| compound | space group | method | result |
|---|---|---|---|
| demicheleite-(Cl) (bismuth sulfide chloride) | Pnma | r2SCAN+rVV10 | maximum phonon frequency ω_max at the Gamma point (no NAC) 304 cm^-1; frequency of the most intense Raman mode in the 120–400 cm⁻¹ range 289 cm^-1; scattering efficiency S of the strongest band at Raman shifts from 120 to 400 cm⁻¹ 2461.7 10⁻⁹ per cm and steradian; total Raman efficiency S_tot in the 120–400 cm⁻¹ window without LO lines 5643.0 10⁻⁹ per cm and steradian; Raman area ratio A_peak/A_total (strongest peak within 120–400 cm⁻¹ over full spectrum) 28 % |
| B4CTi2V | R-3m | r2SCAN meta-GGA | maximum phonon frequency ω_max at the Gamma point (no NAC) 895 cm^-1; min. optical phonon freq. 219 cm^-1; RMS phonon frequency 532 cm^-1 |
| BrCsN3Rb | P4/nmm | r2SCAN meta-GGA | maximum phonon frequency ω_max at the Gamma point (no NAC) 2157 cm^-1; frequency of the most intense Raman mode in the 120–400 cm⁻¹ range 156 cm^-1; scattering efficiency S of the strongest band at Raman shifts from 120 to 400 cm⁻¹ 466.1 10⁻⁹ per cm and steradian; total Raman efficiency S_tot in the 120–400 cm⁻¹ window without LO lines 510.9 10⁻⁹ per cm and steradian; Raman area ratio A_peak/A_total (strongest peak within 120–400 cm⁻¹ over full spectrum) 70 % |
| pyrite iridium(IV) sulfide | - | r2SCAN meta-GGA | maximum phonon frequency ω_max at the Gamma point (no NAC) 417 cm^-1; min. optical phonon freq. 107 cm^-1; RMS phonon frequency 284 cm^-1 |
| B2CsO6Ta | Cm | r2SCAN meta-GGA | maximum phonon frequency ω_max at the Gamma point (no NAC) 1379 cm^-1; frequency of the most intense Raman mode in the 120–400 cm⁻¹ range 140 cm^-1; scattering efficiency S of the strongest band at Raman shifts from 120 to 400 cm⁻¹ 252.3 10⁻⁹ per cm and steradian; total Raman efficiency S_tot in the 120–400 cm⁻¹ window without LO lines 318.3 10⁻⁹ per cm and steradian; Raman area ratio A_peak/A_total (strongest peak within 120–400 cm⁻¹ over full spectrum) 28 % |
| H6LaNi | R-3m | r2SCAN meta-GGA | maximum phonon frequency ω_max at the Gamma point (no NAC) 1748 cm^-1; min. optical phonon freq. 125 cm^-1; vibrational frequency of hydrogen moving in phase with its own copies 1138 cm^-1 |
| lead tetrafluorostannate | Pmmn | r2SCAN+rVV10 | maximum phonon frequency ω_max at the Gamma point (no NAC) 399 cm^-1; frequency of the most intense Raman mode in the 120–400 cm⁻¹ range 121 cm^-1; scattering efficiency S of the strongest band at Raman shifts from 120 to 400 cm⁻¹ 127.7 10⁻⁹ per cm and steradian; total Raman efficiency S_tot in the 120–400 cm⁻¹ window without LO lines 305.6 10⁻⁹ per cm and steradian; Raman area ratio A_peak/A_total (strongest peak within 120–400 cm⁻¹ over full spectrum) 35 % |
| potassium carbodiimide | C2/m | r2SCAN meta-GGA | maximum phonon frequency ω_max at the Gamma point (no NAC) 2012 cm^-1; frequency of the most intense Raman mode in the 120–400 cm⁻¹ range 180 cm^-1; scattering efficiency S of the strongest band at Raman shifts from 120 to 400 cm⁻¹ 112.2 10⁻⁹ per cm and steradian; total Raman efficiency S_tot in the 120–400 cm⁻¹ window without LO lines 227.1 10⁻⁹ per cm and steradian; Raman area ratio A_peak/A_total (strongest peak within 120–400 cm⁻¹ over full spectrum) 27 % |
| cristobalite-type boron arsenate | I-4 | r2SCAN meta-GGA | maximum phonon frequency ω_max at the Gamma point (no NAC) 980 cm^-1; frequency of the most intense Raman mode in the 120–400 cm⁻¹ range 216 cm^-1; scattering efficiency S of the strongest band at Raman shifts from 120 to 400 cm⁻¹ 36.0 10⁻⁹ per cm and steradian; total Raman efficiency S_tot in the 120–400 cm⁻¹ window without LO lines 49.8 10⁻⁹ per cm and steradian; Raman area ratio A_peak/A_total (strongest peak within 120–400 cm⁻¹ over full spectrum) 8 % |
| V6OsGe | Pm-3 | r2SCAN meta-GGA | maximum phonon frequency ω_max at the Gamma point (no NAC) 305 cm^-1; min. optical phonon freq. 139 cm^-1; RMS phonon frequency 217 cm^-1 |
| Br5K3NNa3O2 | P-1 | r2SCAN meta-GGA | maximum phonon frequency ω_max at the Gamma point (no NAC) 1365 cm^-1; position of the strongest IR band 1286 cm^-1; IR intensity ratio I_max/ΣI 47 %; integrated intensity of the strongest infrared band 1020 km/mol per formula unit; ΣI_IR/V (all modes) 5.88 km/mol per Å³ |
| GdFe2H6 | F-43m | r2SCAN meta-GGA | maximum phonon frequency ω_max at the Gamma point (no NAC) 1796 cm^-1; min. optical phonon freq. -305 cm^-1 |